Calculations on the elementary step CH2CHCCH2O* + * → CHCHCCH2O* + H* on Ru(10-11) with harmonic transition-state theory on rev-vdW-DF2 (remark: this method missed its lab check on barriers) yield a log10 of the forward rate constant in s⁻¹ (200 °C) of 11.3, a log10 of the forward rate constant in s⁻¹ (300 °C) of 11.7, a log10 of the forward rate constant in s⁻¹ (400 °C) of 11.9 and a log10 of the backward rate constant in s⁻¹ (300 °C, per site at unit coverages) of 8.5.
With ωB97M(2)//PBE0-D3(BJ), we obtain for the gas-phase reaction Al(C2H5)I2 → AlI2 + C2H5 (remark: not checked against measurements) a reaction enthalpy at 298 K of 317.7 kJ/mol.
With HSE, we obtain for the Va_Ga–Va_O center in IGZO in P2/m, monoclinic (ordered cation arrangement, at the O site with 2 Ga and 2 Zn nearest neighbours, mean distance 2.03 Å, net magnetization 1 μB in charge state +2 and 2 μB in charge state +1, metastable structure in charge state +1) (remark: one charge is never the lowest (negative U); one charge would lose its carrier to a band; from an extrapolated curve; such barriers missed their lab check, and real ones can be far lower) a classical capture barrier from the configuration-coordinate curves (electron capture at charge +2) of 0.30 eV, a Marcus capture barrier (electron capture at charge +2) of 0.32 eV and a Marcus capture barrier (hole capture at charge +1) of 0.65 eV.
Calculations on RhO⁻ formation by electron attachment to gas-phase RhOF with loss of a neutral fluorine atom with ωB97M-V//ωB97X-D3(BJ) (remark: not checked against measurements; unsure, as CCSD(T) disagrees) yield a thermochemical threshold energy at 0 K of 2.92 eV.
Calculations on the 180° wall between polar domains on the (11-20) plane of wurtzite BeO (IDB in the armchair configuration) with r2SCAN+rVV10 (remark: this method missed its lab check) yield an expansion across the wall of 3 pm.
With HSE06 ΔSCF on r2SCAN geometries, we obtain for an O atom (neighbours Ga at 1.82 Å (which has 4 O), Ga at 1.88 Å (5 O), Ga at 1.97 Å (6 O)) in amorphous Ga2O3 (defect-free quenched configuration #2) (remark: not checked against measurements; a learned potential made the glass) a core-level O 1s binding-energy shift (relative to its element's mean in the defect-free film) of 0.16 eV.
Calculations on the wet-etch step in which HF in water breaks the Si-Cl bond of SiCl2(OH)-Cl (associative pathway, 3 additional explicit waters, etchant concentration 1 mol/L) with DLPNO-CCSD(T)/CBS//B3LYP-D4 plus ωB97M-V/SMD solvation (remark: this method missed its lab check; the change with temperature is unreliable) yield a log10 of the Eyring rate per bond in s⁻¹ (80 °C, 1 mol/L of etchant) of 3.4.
Calculations on gaseous GaH3(SMe2) (name: (dimethyl sulfide)trihydridogallium) with PBE0-D3(BJ)//ωB97X-D3(BJ) (remark: not checked against measurements; the ion is at best metastable) yield an anion vertical detachment energy (the anion is in loosely held pieces) of 1.20 eV.
Calculations on substitutional N on one Si site 4.2 Å below the Si-terminated TaSi2(10-12) surface (N does not stay on-site when relaxed) with rev-vdW-DF2 (remark: this method missed its lab check on pure metals) yield a substitution energy (N taken from gaseous NH3 minus 3/2 H2, Si returned to solid Si) of 2.91 eV.
Calculations on a Zn atom (neighbours O at 1.95, 1.97, 2.10, 2.11 and 2.48 Å; nearest metal Zn at 2.85 Å; 4.31 Å from the defect) at interstitial H (charge 0; as H on metal; nearest metals Zn at 1.7 Å, In at 2.0 Å, Zn at 2.7 Å, In at 2.8 Å and Zn at 3.2 Å) in In-Ga-Zn oxide (amorphous, 1:1:4 metal atomic ratio) with LAK on r2SCAN geometries (remark: a learned potential made the glass; the structure isn't a minimum in HSE06; this form is never the stable one in HSE06) yield a net s spin on the atom (in its PAW sphere) of -0.003 electrons, a net p spin on the atom (in its PAW sphere) of -0.002 electrons and a net d spin on the atom (in its PAW sphere) of 0.023 electrons.
With r2SCAN-D4//PBE0-D3(BJ), we obtain for the gas-phase reaction Al(dmap)Cl2 → Al(CH3N(CH2)CH3)Cl2 + CH3CHO (dmap: 1-dimethylamino-2-propoxide) (remark: not checked against measurements) a reaction enthalpy at 298 K of 270.4 kJ/mol.
With ωB97M-V//ωB97X-D3(BJ), we obtain for the gas-phase dissociative ionization e⁻ + EtOH → CH2CH2OH⁺ (rearranged) + H + 2 e⁻ (parent molecule: ethanol) a thermochemical threshold energy at 0 K of 10.60 eV.